Relaxed structures from a DFT study of a Si vacancy near the interface of HfO2/SiO2 on Si0.75Ge0.25(001) strained to Si

They can include metastable forms and reference structures, such as a clean host or a free molecule. Learned potentials proposed many of the starting structures, and made any amorphous part.

A periodic cell (Ge22H4Hf33O130Si99, charge -2), relaxed in r2SCAN:
288
Lattice="10.8885 0 0 0 10.8885 0 1.0626 -0.3853 38.1647" pbc="T T T"
O 2.804 2.817 0.076
O 8.566 7.956 0.095
Si 3.918 4.006 0.246
Si 9.935 8.873 0.189
Si 1.453 7.537 0.347
Si 3.945 9.452 0.28
Si 1.595 1.749 0.376
Si 7.316 6.954 0.428
Si 9.107 3.579 0.549
Si 7.555 1.722 0.55
Ge 5.584 8.198 1.517
Si 5.654 2.813 1.617
Si 2.762 5.738 1.585
Si 8.697 10.777 1.616
Ge 2.773 0.062 1.664
Ge 0.052 2.762 1.786
Ge 8.364 5.416 1.86
Si 9.975 6.977 2.84
Si 4.281 1.416 2.937
Si 1.374 9.34 2.857
Ge 7.043 9.587 2.921
Ge 1.504 4.262 3.017
Si 4.271 6.854 3.026
Si 6.905 4.092 3.139
Si 9.778 1.259 3.187
Si 5.629 0.051 4.328
Ge 8.413 8.103 4.307
Si 2.893 8.269 4.332
Si 8.345 2.709 4.424
Ge 2.907 2.765 4.354
Si 11.01 5.579 4.412
Si 0.306 10.783 4.422
Si 5.593 5.495 4.454
Si 6.973 1.365 5.739
Si 1.571 6.866 5.712
Si 9.719 9.524 5.728
Si 4.29 9.561 5.742
Si 1.561 1.361 5.778
Si 4.236 4.133 5.769
Si 9.729 4.116 5.766
Si 7.003 6.841 5.786
Ge 8.355 0.001 7.121
Si 2.966 0.06 7.139
Ge 5.598 2.73 7.116
Si 11.085 2.739 7.142
Si 8.377 5.481 7.143
Ge 11.058 8.156 7.128
Ge 2.885 5.504 7.15
Si 5.646 8.208 7.151
Si 9.727 1.377 8.512
Si 1.529 4.114 8.533
Ge 6.983 4.128 8.524
Si 4.303 6.836 8.534
Ge 1.557 9.577 8.51
Si 4.283 1.384 8.569
Si 9.71 6.809 8.567
Si 7.003 9.54 8.55
Si 5.681 0.037 9.92
Si 11.03 0.007 9.896
Ge 8.346 2.708 9.935
Si 2.936 2.804 9.889
Si 5.617 5.478 9.932
Si 11.079 5.46 9.932
Ge 2.942 8.188 9.942
Si 8.357 8.191 9.931
Si 1.542 1.402 11.123
Si 4.296 4.123 11.348
Si 9.69 4.122 11.273
Si 1.545 6.817 11.318
Si 6.976 6.836 11.276
Si 9.691 9.55 11.344
Si 4.357 9.572 11.276
Si 6.991 1.351 11.388
Ge 2.945 0.114 12.506
Ge 11.046 2.668 12.539
Si 2.961 5.541 12.698
Ge 8.324 5.483 12.686
Ge 5.669 8.196 12.739
Si 11.084 8.187 12.683
Si 8.329 -0.017 12.791
Si 5.648 2.738 12.755
Ge 1.552 4.077 13.89
Si 1.635 9.601 13.882
Si 4.277 1.337 14.075
Si 9.759 1.326 14.066
Si 9.731 6.853 14.082
Si 6.976 4.108 14.156
Si 4.227 6.912 14.186
Ge 7.025 9.527 14.344
Si 2.631 2.504 15.233
Si 10.903 5.213 15.235
Si 0.538 0.185 15.303
Si 8.7 2.976 15.32
Si 5.835 5.76 15.447
Si 3.251 8.773 15.354
Si 5.045 10.421 15.399
Si 8.239 7.836 15.626
O 1.56 1.381 15.769
O 9.803 4.105 15.827
O 7.05 6.755 15.917
H 0.775 5.82 16.351
O 3.066 3.295 16.594
O 8.16 2.208 16.671
O 11.178 10.258 16.724
H 5.275 -0.04 16.812
O 2.468 8.655 16.84
O 5.123 5.393 16.881
O 8.886 8.072 17.138
Si 1.267 9.368 17.681
Si 2.593 3.377 18.13
O 6.466 3.536 18.112
Si 7.859 2.712 18.17
O 10.028 5.911 18.197
O 1.067 3.97 18.256
Si 5.309 4.651 18.287
Si 9.78 7.504 18.367
O 11.211 8.258 18.397
O 9.224 3.462 18.679
O 2.681 1.906 18.777
O 3.821 4.221 18.811
Si 10.501 4.485 18.82
O 1.95 10.263 18.855
O 7.477 1.481 19.129
O 5.937 5.583 19.466
Si 2.058 0.752 19.697
O 9.003 7.746 19.81
O 11.444 1.271 20.072
O 6.664 10.068 20.163
Si 7.531 0.545 20.427
O 10.728 4.72 20.399
O 9.121 0.245 20.646
Si 6.385 5.185 20.972
O 2.916 0.563 21.053
Si 10.389 1.026 21.242
O 7.829 4.527 21.25
Si 9.195 7.986 21.402
Hf 5.999 8.791 21.486
O 5.283 4.153 21.609
O 6.385 6.654 21.686
O 7.059 1.218 21.812
O 3.248 5.75 21.839
O 10.363 8.946 21.78
Hf 9.717 4.457 22.001
O 10.031 2.41 22.087
O 4.146 8.221 22.051
O 7.855 8.565 22.234
O 2.852 3.133 22.341
O 9.32 6.573 22.252
O 1.548 7.688 22.331
Si 3.887 4.358 22.365
O 11.049 0.274 22.52
Si 3.013 7.178 22.547
O 5.392 10.268 22.749
Hf 3.145 1.023 22.96
O 11.292 4.805 23.322
Hf 0.693 9.226 23.31
Hf 7.583 6.628 23.509
O 2.587 9.944 23.466
Hf 6.577 0.844 23.703
O 4.9 1.948 23.755
O 1.593 1.803 23.911
O 3.839 4.594 24.022
O 6.47 5 23.989
Hf 10.437 1.528 24.147
O 8.86 4.856 24.127
O 8.409 1.968 24.178
O 3.349 7.201 24.221
O 5.88 7.608 24.216
Hf 4.44 9.188 24.305
Hf 1.846 3.818 24.352
O 11.464 7.817 24.84
Hf 10.43 6.022 24.913
O 10.636 10.586 24.911
O 8.732 7.442 24.963
O 6.226 10.14 25.06
O 3.721 0.321 25.23
Hf 7.5 3.596 25.185
Hf 5.041 5.912 25.161
O 11.004 3.063 25.436
O 1.384 5.47 25.641
O 6.581 1.662 25.713
Hf 4.543 2.181 25.898
O 2.721 2.998 26.073
O 5.587 3.997 26.095
Hf 2.163 7.304 26.192
O 3.721 8.761 26.207
O 6.703 6.257 26.492
O 3.764 6.008 26.683
O 8.602 9.757 26.697
O 9.795 5.986 26.784
Hf 6.817 -0.256 26.931
O 1.459 0.76 27.01
Hf 8.301 7.573 26.964
O 1.285 9.106 27.044
Hf 10.522 10.404 26.975
O 7.999 3.749 27.07
Hf 3.019 10.458 27.089
O 9.925 1.438 27.197
Hf 0.948 2.7 27.346
O 4.699 0.868 27.519
O 6.488 8.806 27.722
Hf 6.514 4.902 28.069
O 1.969 6.906 28.247
O 9.972 7.937 28.194
O 7.271 1.124 28.355
O 10.394 3.901 28.361
Hf 8.882 2.482 28.549
O 2.246 3.79 28.489
O 4.912 3.657 28.621
Hf 3.386 5.465 28.686
O 8.024 6.165 28.718
Hf 9.957 5.835 28.938
O 5.235 6.375 29.019
O 2.766 9.727 29.05
O 10.622 10.325 29.045
Hf 0.832 8.496 29.162
Hf 5.608 1.871 29.387
O 0.936 1.855 29.499
O 7.309 3.461 29.568
Hf 5.767 8.323 29.564
O 5.427 10.485 29.837
O 3.733 1.499 30.047
O 11.093 6.904 30.264
O 9.29 1.872 30.428
Hf 2.364 2.96 30.376
O 7.387 8.205 30.525
O 2.91 5.092 30.563
Hf 3.621 10.361 30.704
Hf 10.911 0.48 30.767
O 9.558 4.648 30.885
O 4.395 8.459 31.038
O 0.89 9.334 31.063
O 5.846 2.505 31.398
Hf 7.939 3.229 31.577
O 1.958 0.828 31.754
O 1.056 3.626 31.822
Si 10.588 4.462 32.113
Si 7.742 8.359 32.099
O 3.502 3.351 32.236
O 7.082 4.915 32.225
O 9.185 7.736 32.305
Hf 11.183 7.839 32.345
O 9.889 0.146 32.447
O 2.398 7.188 32.454
O 7.527 9.906 32.485
Si 4.836 2.579 32.69
Hf 2.53 5.152 32.677
O 7.774 1.672 32.763
O 11.272 5.762 32.767
O 6.514 7.566 32.906
O 3.208 9.814 32.855
O 4.267 1.079 33.011
Si 8.415 0.238 33.107
O 4.733 5.928 33.073
Hf 4.071 7.931 33.144
Si 2.745 0.453 33.162
O 9.737 3.559 33.196
Si 6.38 5.913 33.255
O 5.436 3.301 34.012
O 11.034 8.884 34.005
O 1.911 0.763 34.463
O 2.579 5.151 34.629
O 8.235 0.076 34.718
O 7.168 5.808 34.667
Si 9.974 3.425 34.886
O 3.44 7.603 34.971
O 11.505 2.873 35.186
O 9.204 7.483 35.331
O 3.477 2.506 35.449
O 8.77 2.505 35.397
O 9.639 4.921 35.365
O 11.747 6.901 35.357
Si 10.714 8.142 35.413
Si 1.945 1.937 35.61
Si 5.091 2.813 35.566
Si 8.485 6.056 35.62
Si 2.397 6.467 35.578
O 6.19 1.599 35.708
Si 7.797 1.244 35.758
O 10.991 9.025 36.74
O 5.356 3.858 36.775
O 1.856 1.257 37.059
O 7.923 5.961 37.123
O 2.494 6.147 37.147
O 8.148 0.761 37.233
H 5.623 9.618 37.201
H 10.628 3.594 37.36
O 3.751 8.118 37.976

A periodic cell (Ge22H4Hf33O130Si99, charge -1, net moment 1 μB), relaxed in r2SCAN:
288
Lattice="10.8885 0 0 0 10.8885 0 1.0626 -0.3853 38.1647" pbc="T T T"
O 2.779 2.785 0.114
Si 9.764 8.544 0.117
Si 3.891 3.982 0.244
Si 1.461 7.311 0.231
Si 3.87 9.417 0.286
Si 1.544 1.745 0.386
Si 7.583 7.203 0.362
Si 9.096 3.658 0.546
Si 7.485 1.833 0.552
O 9.547 9.934 0.988
Ge 5.648 8.258 1.473
Si 5.606 2.876 1.632
Si 2.762 5.704 1.59
Ge 2.683 0.029 1.677
Si 8.521 0.073 1.801
Ge 10.903 2.795 1.801
Ge 8.417 5.556 1.828
Si 4.211 1.439 2.952
Ge 1.468 4.287 3.037
Si 4.276 6.898 2.977
Si 9.954 7.081 3.03
Si 1.289 9.385 3.028
Ge 6.931 9.669 3.005
Si 6.909 4.21 3.113
Si 9.737 1.383 3.283
Si 5.548 0.127 4.394
Ge 2.871 2.812 4.376
Ge 8.348 8.23 4.388
Si 2.892 8.279 4.354
Si 0.231 -0.011 4.521
Si 8.296 2.827 4.462
Si 0.146 5.616 4.482
Si 5.569 5.561 4.452
Si 1.539 1.433 5.833
Si 6.931 1.448 5.764
Si 4.218 4.187 5.775
Si 9.69 4.194 5.816
Si 1.579 6.91 5.771
Si 6.96 6.894 5.819
Si 4.236 9.616 5.786
Si 9.671 9.604 5.817
Ge 5.564 2.797 7.148
Si 2.923 0.111 7.188
Ge 8.302 0.089 7.172
Si 11.051 2.807 7.18
Ge 2.884 5.543 7.192
Si 8.342 5.553 7.185
Ge 11.039 8.211 7.162
Si 5.609 8.266 7.182
Si 4.256 1.44 8.598
Si 9.694 1.446 8.551
Si 1.508 4.168 8.566
Ge 6.953 4.187 8.558
Si 4.283 6.887 8.571
Si 9.686 6.871 8.601
Ge 1.522 9.629 8.555
Si 6.963 9.602 8.581
Si 10.994 0.065 9.927
Si 2.909 2.853 9.918
Si 5.647 0.092 9.952
Ge 8.314 2.769 9.97
Si 5.595 5.534 9.969
Si 11.053 5.513 9.958
Ge 2.916 8.238 9.972
Si 8.329 8.253 9.954
Si 1.517 1.453 11.148
Si 9.668 4.175 11.3
Si 1.52 6.864 11.343
Si 6.957 6.892 11.303
Si 4.332 9.62 11.304
Si 6.964 1.401 11.414
Si 4.271 4.172 11.374
Si 9.658 9.605 11.372
Ge 2.917 0.16 12.525
Ge 11.022 2.716 12.561
Ge 8.303 5.535 12.708
Si 2.935 5.586 12.72
Si 11.057 8.237 12.7
Si 8.299 0.033 12.82
Si 5.622 2.785 12.778
Ge 5.648 8.246 12.764
Ge 1.531 4.119 13.91
Si 1.613 9.644 13.895
Si 4.254 1.375 14.091
Si 9.742 1.368 14.084
Si 9.712 6.899 14.1
Si 6.957 4.151 14.169
Si 4.208 6.952 14.201
Ge 7.002 9.574 14.373
Si 2.611 2.54 15.246
Si 0.516 0.221 15.322
Si 8.682 3.018 15.331
Si 10.885 5.258 15.253
Si 3.228 8.806 15.361
Si 5.016 10.462 15.421
Si 5.814 5.796 15.461
Si 8.218 7.875 15.644
O 1.537 1.421 15.779
O 9.782 4.15 15.832
O 7.024 6.798 15.919
H 0.763 5.867 16.362
O 3.062 3.329 16.597
O 8.138 2.236 16.667
O 11.159 10.283 16.732
H 5.241 0.007 16.832
O 2.437 8.663 16.832
O 5.109 5.414 16.888
O 8.871 8.096 17.149
Si 1.247 9.384 17.686
Si 2.583 3.397 18.135
O 6.444 3.543 18.114
Si 7.842 2.726 18.174
O 1.053 3.98 18.241
O 10.018 5.923 18.187
Si 5.296 4.667 18.294
Si 9.765 7.513 18.374
O 11.192 8.276 18.401
O 9.21 3.477 18.671
O 2.686 1.921 18.766
O 3.806 4.247 18.818
Si 10.489 4.496 18.814
O 1.954 10.275 18.842
O 7.468 1.484 19.119
O 5.938 5.598 19.462
Si 2.068 0.763 19.687
O 8.983 7.739 19.81
O 0.568 1.282 20.06
O 6.678 10.056 20.14
Si 7.541 0.533 20.408
O 10.729 4.727 20.388
O 9.135 0.237 20.606
O 2.933 0.558 21.035
Si 6.395 5.179 20.961
Si 10.395 1.017 21.22
O 7.839 4.517 21.227
Si 9.196 7.975 21.401
Hf 6.013 8.779 21.465
O 5.296 4.139 21.587
O 6.4 6.644 21.683
O 7.08 1.197 21.8
O 3.259 5.732 21.814
O 10.373 8.93 21.757
Hf 9.721 4.442 21.99
O 4.165 8.203 22.043
O 10.033 2.396 22.07
O 9.326 6.561 22.248
O 7.861 8.56 22.235
O 2.865 3.115 22.323
Si 3.899 4.341 22.342
O 1.563 7.676 22.3
O 11.051 0.256 22.495
Si 3.025 7.159 22.523
O 5.399 10.254 22.728
Hf 3.165 1.003 22.944
O 11.304 4.785 23.302
Hf 0.706 9.207 23.285
O 2.598 9.927 23.445
Hf 7.592 6.609 23.503
Hf 6.591 0.821 23.689
O 4.917 1.931 23.745
O 1.604 1.779 23.886
O 3.852 4.577 23.999
O 6.485 4.972 23.97
Hf 10.447 1.505 24.121
O 8.872 4.832 24.111
O 8.421 1.947 24.164
O 3.357 7.177 24.197
O 5.892 7.581 24.213
Hf 1.861 3.794 24.324
Hf 4.453 9.162 24.28
O 11.478 7.79 24.811
Hf 10.444 5.996 24.892
O 10.649 10.563 24.889
O 8.748 7.418 24.954
O 6.243 10.111 25.036
Hf 5.057 5.882 25.139
O 3.739 0.296 25.21
Hf 7.516 3.571 25.171
O 11.015 3.039 25.412
O 1.396 5.443 25.619
O 6.597 1.631 25.703
Hf 4.56 2.155 25.887
O 2.735 2.969 26.044
O 5.602 3.969 26.079
Hf 2.177 7.277 26.154
O 3.736 8.732 26.182
O 6.725 6.215 26.477
O 3.775 5.976 26.652
O 8.618 9.725 26.68
O 9.806 5.944 26.765
Hf 8.313 7.54 26.948
Hf 10.534 10.376 26.947
Hf 6.831 10.598 26.907
O 1.474 0.729 26.993
O 1.296 9.074 27.014
O 8.012 3.705 27.063
Hf 3.038 10.428 27.06
O 9.94 1.408 27.178
Hf 0.955 2.666 27.307
O 4.717 0.828 27.504
O 6.506 8.767 27.7
Hf 6.53 4.86 28.054
O 1.982 6.865 28.211
O 9.987 7.895 28.175
O 7.289 1.078 28.345
O 10.409 3.858 28.347
Hf 8.896 2.442 28.538
O 2.259 3.741 28.458
O 4.928 3.6 28.599
Hf 3.397 5.422 28.637
O 8.039 6.122 28.708
Hf 9.972 5.795 28.907
O 5.242 6.332 28.991
O 2.797 9.67 29.011
O 10.637 10.285 29.026
Hf 0.858 8.461 29.113
Hf 5.625 1.818 29.372
O 0.948 1.806 29.492
Hf 5.774 8.282 29.536
O 7.321 3.413 29.563
O 5.43 10.434 29.822
O 3.748 1.441 30.035
O 11.124 6.865 30.233
Hf 2.386 2.908 30.337
O 9.303 1.821 30.423
O 2.935 5.046 30.518
O 7.383 8.161 30.514
Hf 10.923 0.434 30.75
Hf 3.616 10.307 30.68
O 9.572 4.603 30.87
O 4.413 8.411 31.026
O 0.957 9.301 31.017
O 5.874 2.44 31.398
Hf 7.959 3.169 31.564
O 1.971 0.782 31.756
O 1.083 3.595 31.785
Si 10.61 4.42 32.088
Si 7.761 8.326 32.079
O 3.531 3.304 32.193
O 7.131 4.854 32.252
O 9.23 7.754 32.25
Hf 11.221 7.79 32.257
O 9.907 0.069 32.444
O 2.428 7.136 32.404
O 7.525 9.866 32.486
Hf 2.551 5.102 32.597
Si 4.851 2.53 32.679
O 11.289 5.724 32.742
O 7.812 1.628 32.78
O 3.233 9.766 32.849
O 6.569 7.508 32.913
O 4.276 1.043 33.032
O 4.766 5.883 33.033
Si 8.434 0.183 33.107
Hf 4.093 7.88 33.1
Si 2.762 0.402 33.157
O 9.779 3.502 33.178
Si 6.404 5.86 33.253
O 5.435 3.258 34.011
O 11.188 8.758 33.984
O 1.932 0.703 34.471
O 2.625 5.036 34.551
O 8.25 0.014 34.728
O 7.14 5.736 34.706
Si 9.998 3.362 34.856
O 3.455 7.517 34.935
O 9.245 7.38 35.117
O 11.526 2.826 35.188
Si 10.758 7.979 35.324
O 8.809 2.437 35.386
O 9.632 4.84 35.362
O 11.787 6.743 35.421
O 3.494 2.44 35.481
Si 2.459 6.335 35.503
Si 1.957 1.886 35.604
Si 5.104 2.766 35.56
Si 8.51 6.008 35.562
O 6.215 1.565 35.714
Si 7.819 1.197 35.753
O 10.828 8.776 36.727
O 5.354 3.808 36.785
O 1.83 1.231 37.071
O 2.666 5.951 37.054
O 8.107 6.119 37.113
H 5.449 9.623 37.182
O 8.165 0.764 37.257
H 10.669 3.634 37.367
O 3.673 8.054 38.048

A periodic cell (Ge22H4Hf33O130Si99, charge -1, net moment 1 μB), relaxed in r2SCAN:
288
Lattice="10.8885 0 0 0 10.8885 0 1.0626 -0.3853 38.1647" pbc="T T T"
Si 9.927 9.007 0.036
O 2.88 2.642 0.062
O 8.678 7.938 0.11
Si 3.996 3.834 0.244
Si 3.986 9.446 0.289
Si 1.588 1.679 0.353
Si 7.383 6.977 0.408
Si 7.581 1.699 0.533
Si 9.14 3.564 0.55
O 1.673 6.37 0.788
Ge 5.625 8.182 1.507
Si 5.688 2.72 1.636
Si 2.847 5.5 1.587
Si 8.729 10.765 1.578
Ge 2.693 10.84 1.672
Ge 0.081 2.724 1.785
Ge 8.41 5.424 1.84
Si 4.259 1.323 2.947
Ge 7.076 9.576 2.908
Si 4.279 6.809 2.97
Si 9.982 6.947 2.998
Si 1.297 9.296 3.002
Si 6.936 4.075 3.127
Ge 1.546 4.151 3.067
Si 9.787 1.232 3.177
Si 5.64 0.001 4.331
Si 2.893 8.178 4.337
Ge 2.936 2.683 4.397
Si 8.351 2.677 4.415
Si 5.593 5.462 4.429
Ge 8.402 8.121 4.358
Si 0.193 5.504 4.46
Si 0.263 10.788 4.497
Si 6.977 1.334 5.738
Si 4.293 9.508 5.733
Si 1.574 1.323 5.825
Si 4.258 4.095 5.773
Si 9.733 4.068 5.777
Si 1.6 6.812 5.763
Si 6.998 6.798 5.787
Si 9.709 9.506 5.794
Ge 5.616 2.698 7.124
Si 8.382 5.445 7.143
Si 2.979 0.003 7.153
Ge 8.341 -0.014 7.156
Si 0.203 2.708 7.167
Ge 2.915 5.451 7.181
Ge 11.071 8.12 7.15
Si 5.647 8.167 7.155
Si 9.731 1.351 8.535
Ge 6.996 4.094 8.536
Ge 1.569 9.536 8.531
Si 4.293 1.348 8.571
Si 1.539 4.078 8.554
Si 4.319 6.798 8.553
Si 9.713 6.773 8.574
Si 6.994 9.507 8.563
Si 5.682 0.007 9.932
Si 11.039 -0.024 9.906
Si 2.946 2.764 9.899
Si 5.634 5.444 9.946
Si 11.084 5.428 9.941
Si 8.36 8.159 9.935
Ge 8.354 2.682 9.954
Ge 2.955 8.151 9.957
Si 1.55 1.37 11.134
Si 9.698 4.095 11.287
Si 1.552 6.784 11.326
Si 6.987 6.807 11.288
Si 4.362 9.543 11.289
Si 9.694 9.52 11.348
Si 6.996 1.321 11.397
Si 4.306 4.09 11.356
Ge 2.951 0.085 12.518
Ge 11.054 2.638 12.545
Si 2.97 5.51 12.702
Ge 8.333 5.458 12.699
Ge 5.677 8.169 12.746
Si 11.092 8.16 12.686
Si 8.335 -0.045 12.797
Si 5.656 2.709 12.765
Ge 1.559 4.05 13.89
Si 1.637 9.575 13.888
Si 4.283 1.312 14.085
Si 9.764 1.3 14.07
Si 9.741 6.83 14.088
Si 6.979 4.084 14.163
Si 4.231 6.89 14.188
Ge 7.03 9.502 14.348
Si 2.636 2.483 15.238
Si 10.915 5.191 15.238
Si 0.541 0.161 15.308
Si 8.707 2.954 15.322
Si 3.253 8.749 15.361
Si 5.05 10.395 15.406
Si 5.837 5.741 15.45
Si 8.246 7.816 15.63
O 1.565 1.358 15.762
O 9.814 4.082 15.816
O 7.059 6.731 15.907
H 0.794 5.796 16.349
O 3.064 3.287 16.588
O 8.168 2.188 16.669
O 11.181 10.234 16.722
H 5.288 -0.067 16.817
O 2.472 8.637 16.842
O 5.114 5.39 16.877
O 8.891 8.062 17.134
Si 1.27 9.351 17.688
Si 2.593 3.366 18.129
O 6.475 3.541 18.081
Si 7.861 2.707 18.165
O 10.027 5.898 18.178
O 1.069 3.962 18.252
Si 5.311 4.644 18.284
Si 9.781 7.489 18.367
O 11.214 8.238 18.395
O 9.227 3.453 18.67
O 2.683 1.89 18.759
O 3.825 4.207 18.805
Si 10.502 4.477 18.817
O 1.95 10.252 18.854
O 7.461 1.482 19.119
O 5.937 5.575 19.459
Si 2.057 0.746 19.692
O 9.001 7.734 19.803
O 11.444 1.274 20.056
O 6.664 10.068 20.15
Si 7.529 0.545 20.417
O 10.725 4.726 20.392
O 9.121 0.253 20.627
O 2.915 0.565 21.047
Si 6.38 5.187 20.97
Si 10.387 1.034 21.228
O 7.825 4.532 21.247
Si 9.192 7.99 21.394
Hf 5.994 8.797 21.476
O 5.278 4.156 21.607
O 6.376 6.659 21.677
O 7.06 1.223 21.799
O 3.247 5.756 21.837
O 10.359 8.955 21.761
Hf 9.712 4.465 21.996
O 10.028 2.418 22.072
O 4.143 8.23 22.056
O 9.318 6.581 22.25
O 7.85 8.57 22.222
O 2.842 3.142 22.334
O 1.544 7.695 22.32
Si 3.883 4.362 22.363
O 11.05 0.285 22.507
Si 3.007 7.183 22.542
O 5.39 10.278 22.734
Hf 3.136 1.035 22.955
O 11.286 4.818 23.315
Hf 0.687 9.236 23.295
Hf 7.574 6.637 23.501
O 2.579 9.952 23.457
Hf 6.571 0.858 23.688
O 4.896 1.964 23.736
O 1.585 1.818 23.909
O 3.834 4.595 24.023
O 6.46 5.011 23.989
Hf 10.43 1.546 24.131
O 8.852 4.869 24.119
O 8.402 1.986 24.167
O 3.341 7.204 24.217
O 5.873 7.617 24.209
Hf 1.835 3.832 24.348
Hf 4.436 9.195 24.286
O 11.457 7.829 24.827
Hf 10.423 6.038 24.901
O 10.623 10.602 24.893
O 8.723 7.458 24.951
O 6.214 10.158 25.046
O 3.71 0.347 25.206
Hf 7.495 3.611 25.178
Hf 5.029 5.925 25.16
O 10.994 3.08 25.429
O 1.374 5.486 25.637
O 6.572 1.68 25.701
Hf 4.532 2.209 25.875
O 2.71 3.019 26.077
O 5.58 4.015 26.099
Hf 2.158 7.319 26.181
O 3.71 8.782 26.189
O 6.691 6.28 26.488
O 3.757 6.024 26.69
O 8.591 9.779 26.681
O 9.782 6.004 26.774
Hf 6.81 -0.229 26.91
Hf 8.29 7.595 26.946
O 1.441 0.785 26.997
O 1.271 9.128 27.019
Hf 10.51 10.431 26.951
O 7.986 3.771 27.067
Hf 3.006 10.487 27.053
O 9.909 1.461 27.184
Hf 0.94 2.727 27.342
O 4.677 0.905 27.504
O 6.476 8.83 27.696
Hf 6.499 4.928 28.063
O 1.96 6.932 28.24
O 9.961 7.956 28.18
O 7.253 1.149 28.343
O 10.378 3.922 28.356
Hf 8.865 2.503 28.533
O 2.227 3.827 28.5
O 4.895 3.695 28.633
Hf 3.374 5.494 28.704
O 8.013 6.185 28.713
Hf 9.944 5.856 28.917
O 5.227 6.406 29.018
O 2.752 9.756 29.011
O 10.61 10.35 29.024
Hf 0.825 8.524 29.126
Hf 5.591 1.9 29.371
O 0.926 1.889 29.494
Hf 5.757 8.356 29.531
O 7.295 3.481 29.566
O 5.406 10.516 29.815
O 3.72 1.537 30.049
O 11.083 6.928 30.249
O 9.274 1.891 30.419
Hf 2.349 2.997 30.388
O 7.372 8.242 30.501
O 2.897 5.117 30.591
Hf 10.899 0.505 30.739
Hf 3.593 10.396 30.662
O 9.554 4.664 30.897
O 4.371 8.485 30.997
O 0.902 9.36 31.027
O 5.837 2.517 31.397
Hf 7.931 3.239 31.564
O 1.94 0.871 31.741
O 1.056 3.648 31.855
Si 10.584 4.482 32.123
Si 7.731 8.37 32.074
O 7.063 4.917 32.237
O 3.497 3.383 32.266
O 9.171 7.738 32.272
Hf 11.173 7.838 32.267
O 9.884 0.151 32.421
O 2.388 7.194 32.418
O 7.517 9.91 32.489
Si 4.831 2.594 32.686
Hf 2.529 5.177 32.734
O 7.774 1.684 32.764
O 11.261 5.781 32.793
O 3.192 9.845 32.796
O 6.5 7.569 32.877
O 4.254 1.105 33.026
Si 8.416 0.245 33.086
Si 2.733 0.475 33.135
O 4.71 5.948 33.1
Hf 4.067 7.969 33.06
O 9.733 3.568 33.204
Si 6.36 5.925 33.251
O 11.02 8.88 33.937
O 5.438 3.301 34.02
O 1.904 0.766 34.45
O 8.272 0.078 34.705
O 2.574 5.303 34.713
O 7.133 5.817 34.678
Si 9.967 3.436 34.878
O 3.385 7.796 34.896
O 11.504 2.887 35.196
O 9.145 7.508 35.282
Si 10.638 8.194 35.342
O 8.772 2.516 35.416
O 9.628 4.933 35.366
O 11.681 6.962 35.446
O 3.467 2.518 35.463
Si 5.097 2.775 35.55
Si 1.937 1.932 35.595
Si 8.469 6.066 35.594
Si 2.389 6.674 35.609
Si 7.809 1.237 35.738
O 6.194 1.558 35.682
O 10.83 9.17 36.629
O 5.389 3.782 36.793
O 1.843 1.235 37.046
O 7.957 5.993 37.122
O 8.153 0.759 37.223
H 5.681 9.732 37.283
H 10.675 3.585 37.37
Si 2.47 7.232 37.918
O 3.858 8.085 37.88
